First-principles data

Calculations on V_Mn⁰ (next to 2 Ga, 5 Ge and 6 Mn) in Mn4GaGe3 (space group R3, rhombohedral) (pure-element reservoirs, 32-atom supercell) with PBEsol yield an E_form of 1.0 eV.
With r²SCAN+SOC, we obtain for a neutral Zr vacancy in HfZrGe2 (space group R-3m) (28-atom cell, from the pure elements) (remark: doubtful: it includes the strain energy of another functional's geometry) an E_form of 4.7 eV.
Calculations on Rh_Au⁰ in Mg2RhAu (space group Fm-3m, cubic) (pure-element reservoirs, 32-atom supercell) with PBEsol yield an E_form of 0.0 eV.
Calculations on V_N⁰ (site 2 of 2) in Sc2N (space group R-3m, rhombohedral) (24-atom host supercell, N-rich regime) with r²SCAN yield an E_form of 4.8 eV.
With PBEsol, we obtain for V_Sr⁰ (next to 4 Ge and 3 Ir) in Sr2IrGe (space group Amm2, orthorhombic) (pure-element reservoirs, 32-atom supercell) an E_form of 2.2 eV.
Calculations on V_Sc⁰ in ScHfZr2 (space group P4/mmm, tetragonal) (pure-element reservoirs, 32-atom supercell) with HSE06 (remark: doubtful: it includes the strain energy of another functional's geometry) yield an E_form of 2.5 eV.
Calculations on H_i⁰ in tetragonal germanium phosphide (32-atom host supercell, P-rich regime) with HSE06 (remark: doubtful: it includes the strain energy of another functional's geometry) yield an E_form of 1.0 eV.
With r²SCAN, we obtain for V_Ge⁰ (next to 3 Ca and 6 Mg) in CaMgGe (space group P31m, trigonal) (pure-element reservoirs, 27-atom supercell) an E_form of 2.9 eV.
With vdW-DF2, we obtain for S_Te⁰ (site 1 of 3) in Cd6STe5 (space group C222, orthorhombic) (pure-element reservoirs, 24-atom supercell) (remark: doubtful: it includes the strain energy of another functional's geometry) an E_form of -1.2 eV.
Calculations on V_S⁰ (site 1 of 3) in Cd3Hg3S5Te (space group Cm, monoclinic) (pure-element reservoirs, 36-atom supercell) with PBEsol yield an E_form of 1.7 eV.
Calculations on Al_P⁰ in In2Al2PSb3 (space group P-4m2, tetragonal) (pure-element reservoirs, 32-atom supercell) with r²SCAN yield an E_form of 2.2 eV.
With vdW-DF3-opt2, we obtain for V_Ga⁰ in Hf2GaN (space group R3m, rhombohedral) (pure-element reservoirs, 28-atom supercell) (remark: doubtful: it includes the strain energy of another functional's geometry) an E_form of 3.1 eV.
With BEEF-vdW, we obtain for a neutral Mo vacancy in MgZnMo2N4 (space group P-3m1) (32-atom cell, from the pure elements) an E_form of 6.0 eV.
With AM05, we obtain for a neutral H interstitial in Cd2Zn3STe4 (space group Cm) (40-atom cell, from the pure elements) (remark: doubtful: it includes the strain energy of another functional's geometry) an E_form of 0.7 eV.
Calculations on a neutral Ru vacancy in MnRu2As (space group Fm-3m) (32-atom cell, from the pure elements) with PET-OMat-S (machine-learned potential) yield an E_form of 0.1 eV.
With PET-OMat-S (machine-learned potential), we obtain for Mg_In⁰ in Mg3Pd4In2 (space group P-3m1, trigonal) (pure-element reservoirs, 36-atom supercell) an E_form of -0.2 eV.
With r²SCAN+D3(BJ), we obtain for B_i⁰ in Pt8Ag (space group I4/mmm, tetragonal) (27-atom host supercell, Pt-rich regime) (remark: doubtful: it includes the strain energy of another functional's geometry) an E_form of -0.6 eV.
With HSE06, we obtain for Sr_i⁰ in strontium pyrovanadate (space group P-1, triclinic) (pure-element reservoirs, 44-atom supercell) an E_form of -1.1 eV.
With vdW-DF2, we obtain for V_Si⁰ (site 6 of 6) in SnGe3Si6 (space group Imm2, orthorhombic) (pure-element reservoirs, 30-atom supercell) (remark: doubtful: it includes the strain energy of another functional's geometry) an E_form of -0.1 eV.
With HSE06, we obtain for V_Zr⁰ (next to 1 N) in Zr2Nb2CN (space group P4mm, tetragonal) (pure-element reservoirs, 24-atom supercell) (remark: doubtful: it includes the strain energy of another functional's geometry) an E_form of 3.3 eV.
With MACE-MPA-0 (machine-learned potential), we obtain for Pt_Ti⁰ (site 2 of 2) in Ti3PtSe6 (space group R-3, rhombohedral) (pure-element reservoirs, 30-atom supercell) an E_form of 2.9 eV.
With MACE-MPA-0 (machine-learned potential), we obtain for V_Zn⁰ (site 1 of 2) in CdZn2S3 (space group R3m, rhombohedral) (pure-element reservoirs, 24-atom supercell) an E_form of 3.4 eV.
With HSE06, we obtain for a neutral As-on-Al antisite in Ga6AlBAs8 (space group Pm) (64-atom cell, from the pure elements) (remark: doubtful: it includes the strain energy of another functional's geometry) an E_form of 3.2 eV.
With r²SCAN, we obtain for Hf_i⁰ in Hf2Mo2C3 (space group P-1, triclinic) (pure-element reservoirs, 35-atom supercell) an E_form of 6.9 eV.